Compound; Space group; Method; Result
AlCu3Ga4La2; #115; r2SCAN meta-GGA; "interband ε_2 at 3 eV 12; interband ε_2 at 5 eV 8.9"
Au2GeLa2Pd4; #139; r2SCAN meta-GGA; "interband ε_2 at 0.5 eV 54; interband ε_2 at 0.75 eV 45; interband ε_2 at 1 eV 31; interband ε_2 at 1.25 eV 24; interband ε_2 at 1.5 eV 20; interband ε_2 at 2 eV 13"